Calculations on ZrTi3C2 (Pm) with GGA-PBEsol yield a calculated Eg of 0.00 eV.
Calculations on SrZrO3 (P21/m) with HSE yield a calculated Eg of 5.24 eV.
With r²SCAN, we obtain for Ta2CN (P3m1) (-3% biaxial strain in the (0001) plane, other dimensions held) a calculated Eg of 0.00 eV.
With HISS, we obtain for Zr3SiSe (Cmcm) (+2.4% biaxial strain in the (001) plane, other dimensions held) a calculated Eg of 0.00 eV.